Task: estimate the sX-LDA result for Cs4RhO4 [I4/m] (remark: not the ground state).
Answer: calculated VBM–CBM gap 2.0 eV

Task: estimate the EV93 result for La3Au3Al5Ga [Cm].
Answer: density of states within about 0.4 eV of the Fermi energy 0.523 states/eV per atom

Task: estimate the BEEF-vdW result for TaNbMoP3 [Amm2].
Answer: density of states within about 0.4 eV of the Fermi energy 0.314 states/eV per atom

Q: What does MACE-MPA-0 (machine-learned potential) give for neutral V_Ti (site 2 of 3) in Ti4Mo3Al9 [P4/mmm] (32-atom cell, μi = μi(pure element))?
A: The formation enthalpy is 1.6 eV.

Task: estimate the HSE06 result for the (001) surface of Ta5NbMo6 [Immm] (13.5 Å film).
Answer: calculated VBM–CBM gap 0.0 eV

Task: estimate the r2SCAN+SOC result for WPd12Sn3 [P4/mmm].
Answer: density of states within about 0.4 eV of the Fermi energy 0.480 states/eV per atom

Task: estimate the optPBE-vdW result for neutral V_In (site 2 of 3) in Sc2In3Ga3N8 [Cm] (32-atom cell, μi = μi(pure element)) (remark: doubtful: it includes the strain energy of another functional's geometry).
Answer: formation enthalpy 5.7 eV

Task: estimate the r2SCAN result for neutral V_Mg in CaMg2Co9 [R-3m] (simulation box of 36 atoms).
Answer: density of states within about 0.4 eV of the Fermi energy 0.793 states/eV per atom, spin polarization near EF -66.01 %, total spin moment ms of the cell 45.22 μ_B and largest atomic spin magnetic moment 1.937 μ_B

Q: What does HLE17 give for the (110) surface plane of Zr2AgIn [P4/mmm] (8.8 Å slab)?
A: The electron work function is 4.2 eV.

Q: What does BLYP give for Au_Pd in WIr2Pd [P-6m2] (25% Au doping, +0.75% biaxial strain in the (0001) plane)?
A: The density of states within about 0.4 eV of the Fermi energy is 0.596 states/eV per atom.

Task: estimate the r2SCAN result for W4Mo5 [I4/mmm].
Answer: a-axis lattice constant 9.476 Å and length of lattice vector c 3.157 Å

Q: What does r2SCAN give for Sr4YTe5 [I4/m]?
A: The formation energy per atom is -1.9 eV per atom.

Task: estimate the HSE06 result for Ni4Cu [C2/m] (remark: doubtful: the cell isn't fully relaxed).
Answer: total magnetic moment per atom 0.7 μ_B/atom

Q: What does PBEsol give for the (001) surface of MnCo2 [Cmcm] (3.9 Å film)?
A: The density of states within about 0.2 eV of the Fermi energy is 1.421 states/eV per atom, the spin polarization near EF is 11.83 % and the largest atomic spin magnetic moment is 1.156 μ_B.

Q: What does PBEsol give for Cl substituting for Br (next to 3 Sc and 1 Y) in Y2Sc2BBr5 [C2/m] (1 in 15)?
A: The density of states within about 0.4 eV of the Fermi energy is 0.397 states/eV per atom.

Task: estimate the r2SCAN+rVV10 result for neutral Cu_i in CdTiTeO6 [P312] (27-atom cell, μi = μi(pure element)).
Answer: formation enthalpy 1.7 eV

Task: estimate the r2SCAN result for the (110) surface plane of Pd5Ag3 [Fmmm] (11.4 Å slab).
Answer: E_surf 1.3 J/m^2

Task: estimate the HSE06 result for 3C-SiC [F-43m].
Answer: calculated widest DOS gap near the Fermi level EF 2.255 eV and calculated energy separation between the highest filled and lowest empty states 2.255 eV
Experiment gives it a band gap of 2.3 eV (β, sphalerite, 298 K).

Q: What does HISS give for the (100) surface plane of TaAu5 [C2/m] (11.9 Å slab)?
A: The calculated VBM–CBM gap is 0.0 eV.

Q: What does PBEsol give for Y4HfN5 [I4/m]?
A: The c33 is 400.7 GPa, the c44 is 134.2 GPa, the polycrystalline Poisson's ratio ν (Hill average) is 0.201, the aggregate compressional wave velocity VP is 7.185 km/s, the polycrystalline transverse sound velocity is 4.394 km/s and the Debye characteristic temperature from elastic data is 605.5 K.

Q: What does HSE12s give for YScIn2N4 [P4mm]?
A: The calculated min. direct gap is 1.870 eV.

Q: What does HSE06 give for the (11-20) surface of Cr2MoVN4 [P-6m2] (5.5 Å film)?
A: The electron work function is 4.2 eV.

Q: What does rMS-RPBEl give for Sn_In (12-fold site) in CeIrIn5 [P4/mmm] (1 in every 20 substituted) (remark: doubtful: it includes the strain energy of another functional's geometry)?
A: The ΔE_sub is -0.2 eV.

Q: What does rev-vdW-DF2 give for the (101) surface plane of Sr2Cu [I4/mmm] (11.0 Å slab) (remark: doubtful: it includes the strain energy of another functional's geometry)?
A: The E_surf is 0.6 J/m^2.

Q: What does HISS give for the (100) surface of Ir4CuGa3 [I4/mmm] (10.6 Å film)?
A: The calculated VBM–CBM gap is 0.0 eV.

Task: estimate the HISS result for the (11-20) surface plane of Sc4GaGeC2 [P-6m2] (8.2 Å slab).
Answer: electron work function 3.0 eV

Task: estimate the r2SCAN+SOC result for the (100) surface plane of Sr2Pt2Sn [C2/c] (9.8 Å slab).
Answer: electron work function 2.7 eV

Task: estimate the BLYP result for the (100) surface plane of SrRhCoSi2 [I-4m2] (8.0 Å slab).
Answer: electron work function 3.2 eV

Task: estimate the WC result for B2NP [Pmc2_1].
Answer: electron band mass 0.37 m₀

Task: estimate the r2SCAN result for the (010) surface of Sc6Sb5Se [C2/m] (6.1 Å film).
Answer: mean NN distance 2.810 Å, vertical distance between the film's topmost and bottommost nuclei 4.453 Å and minimum atomic pair distance r_min 2.678 Å

Q: What does M06-2X give for Ag2CdSnTeS2Se [Cm]?
A: The 589 nm reflectivity is 16.45 %, the optical constant n at 589 nm is 2.365, the extinction coefficient κ (λ = 589 nm) is 0.000, the optical constant n at 193 nm is 2.778 and the extinction coefficient κ (λ = 193 nm) is 0.888.

Q: What does PBEsol give for the (11-20) surface of Ca2NBr [R-3m] (5.5 Å film)?
A: The E_surf is 1.0 J/m^2.